[transition-state theory on rev-vdW-DF2//r2SCAN+rVV10] amorphous Al2O3 surface bearing 7.2 OH groups per nm², reaction O-H* + HfCl4 → O-HfCl3* + HCl, 10 Pa gas pressure, 1.11 nm² cell (remark: this method missed its lab check on sticking probabilities; includes a surface proton's move; one patch of a glass that a learned potential made; other bonds change too; the saddle may be that of another motion; the slab has a lower form): log10 of the site-normalised net rate (s⁻¹) at 150 °C, parallel reactions not considered = 4.1, log10 of the site-normalised net rate (s⁻¹) at 250 °C, parallel reactions not considered = 4.1, log10 of the site-normalised net rate (s⁻¹) at 350 °C, parallel reactions not considered = 4.1, log10 of the site-normalised net rate (s⁻¹) at 450 °C, parallel reactions not considered = 4.0
[transition-state theory on r2SCAN+rVV10] Cu2O(100) with a bridging OH density of 5.6 nm⁻², as a model of the native oxide on Cu, reaction O-H* + AlMe3 → O-AlMe2* + CH4 (AlMe3 = trimethylaluminium), 10 Pa gas pressure, 1.43 nm² cell (remark: this method missed its lab check on sticking probabilities): log10 of the site-normalised net rate (s⁻¹) at 150 °C, parallel reactions not considered = 4.5, log10 of the site-normalised net rate (s⁻¹) at 250 °C, parallel reactions not considered = 4.4, log10 of the site-normalised net rate (s⁻¹) at 350 °C, parallel reactions not considered = 4.4, log10 of the site-normalised net rate (s⁻¹) at 450 °C, parallel reactions not considered = 4.3
[transition-state theory on r2SCAN+rVV10] bare Ru(0001) surface, reaction HfCp(NMe2)3 → Hf(C5H5)(NMe2)2* + NMe2* (HfCp(NMe2)3 = (cyclopentadienyl)tris(dimethylamido)hafnium) at a full inhibitor layer of 2,2,6,6-tetramethyl-3,5-heptanedione (enol) (bound by Hthd → C11H19O2* + ½ H2; 1.9 per nm²), 10 Pa gas pressure, 1.57 nm² cell (remark: not checked against measurements; from a constrained structure, not a true saddle; the final products' energy is unknown; the inhibitors move aside, over an unknown barrier; with estimated vibrations): log10 of the site-normalised net rate (s⁻¹) at 150 °C, parallel reactions not considered = -51.0, log10 of the site-normalised net rate (s⁻¹) at 250 °C, parallel reactions not considered = -42.6, log10 of the site-normalised net rate (s⁻¹) at 350 °C, parallel reactions not considered = -36.9
[transition-state theory on optB88-vdW//r2SCAN+rVV10] amorphous Si3N4 with 4.3 NH2 and 4.3 NH per nm², reaction [C2H3O2]* + MoO2(acac)2 → acac* + [C2H3O2]MoO2(acac) (MoO2(acac)2 = bis(acetylacetonato)dioxomolybdenum) at a full inhibitor layer of acetic acid (bound by AcOH + NH2* → C2H3O2* + NH3; 4.3 per nm²), less one molecule per cell,, 1.16 nm² cell, gas at 10 Pa (remark: not checked against measurements; a higher saddle may lie on the way; a structure isn't fully relaxed; crowded by its periodic images; from a constrained structure, not a true saddle; its edge-sharing tetrahedra may be unusually reactive; one patch of a glass that a learned potential made; the slab has a lower form; with estimated vibrations): log10 of the site-normalised net rate (s⁻¹) at 150 °C, parallel reactions not considered = -29.4, log10 of the site-normalised net rate (s⁻¹) at 250 °C, parallel reactions not considered = -24.2, log10 of the site-normalised net rate (s⁻¹) at 350 °C, parallel reactions not considered = -21.0
[transition-state theory on ωB97M-V//r2SCAN+rVV10] amorphous HfO2 with 6.7 OH per nm², reaction O-H* + HfCp2Me2 → O-Hf(C5H5)2Me* + CH4 (HfCp2Me2 = bis(cyclopentadienyl)dimethylhafnium) at a full inhibitor layer of trimethoxy(propyl)silane (bound by Si(nPr)(OMe)3 + H* → SiC5H13O2* + CH4O; 2.5 per nm²), 1.19 nm² cell, gas at 10 Pa (remark: not checked against measurements; from a constrained structure, not a true saddle; one patch of a glass that a learned potential made; the final products' energy is unknown; with estimated vibrations): log10 of the site-normalised net rate (s⁻¹) at 150 °C, parallel reactions not considered = -40.8, log10 of the site-normalised net rate (s⁻¹) at 250 °C, parallel reactions not considered = -33.5, log10 of the site-normalised net rate (s⁻¹) at 350 °C, parallel reactions not considered = -28.5
[transition-state theory on rev-vdW-DF2//r2SCAN+rVV10] bare W(110), reaction HfCp(NMe2)3 → Hf(C5H5)(NMe2)2* + NMe2* (HfCp(NMe2)3 = (cyclopentadienyl)tris(dimethylamido)hafnium) at a full inhibitor layer of benzaldehyde (bound by benzaldehyde → C7H5O* + ½ H2; 2.0 per nm²), 1.48 nm² cell, gas at 10 Pa (remark: not checked against measurements; from a constrained structure, not a true saddle; the final products' energy is unknown; the inhibitors move aside, over an unknown barrier; with estimated vibrations): log10 of the site-normalised net rate (s⁻¹) at 150 °C, parallel reactions not considered = -36.0, log10 of the site-normalised net rate (s⁻¹) at 250 °C, parallel reactions not considered = -30.4, log10 of the site-normalised net rate (s⁻¹) at 350 °C, parallel reactions not considered = -26.7
[transition-state theory on rev-vdW-DF2//r2SCAN+rVV10] native oxide of molybdenum, modeled as amorphous MoO3 with 4.1 OH per nm², reaction C2H5O* → C2H4O + H* at a full inhibitor layer of ethanol (bound by EtOH + OH* → C2H5O* + H2O; 3.4 per nm²), 1.46 nm² surface unit cell (remark: r2SCAN+rVV10 missed its lab check on layers' densities and losses; an upper limit; from a constrained structure, not a true saddle; one patch of a glass that a learned potential made; the loss may only thin the layer; with estimated vibrations): log10 of the site-normalised net rate (s⁻¹) at 150 °C, parallel reactions not considered = 0.8, log10 of the site-normalised net rate (s⁻¹) at 250 °C, parallel reactions not considered = 3.2, log10 of the site-normalised net rate (s⁻¹) at 350 °C, parallel reactions not considered = 4.9, log10 of the site-normalised net rate (s⁻¹) at 450 °C, parallel reactions not considered = 6.1
[transition-state theory on rev-vdW-DF2//r2SCAN+rVV10] amorphous SiO2 surface bearing 4.1 OH groups per nm², reaction O-[C3H9Si]* + TaCl5 → O-TaCl4* + [C3H9Si]Cl at a full inhibitor layer of (dimethylamino)trimethylsilane (bound by SiMe3(NMe2) + H* → SiC3H9* + C2H7N; 2.8 per nm²), less one molecule per cell,, 10 Pa gas pressure, 1.45 nm² cell (remark: not checked against measurements; one patch of a glass that a learned potential made; the slab has a lower form; with estimated vibrations): log10 of the site-normalised net rate (s⁻¹) at 250 °C, parallel reactions not considered = -11.5, log10 of the site-normalised net rate (s⁻¹) at 400 °C, parallel reactions not considered = -9.0, log10 of the site-normalised net rate (s⁻¹) at 550 °C, parallel reactions not considered = -7.5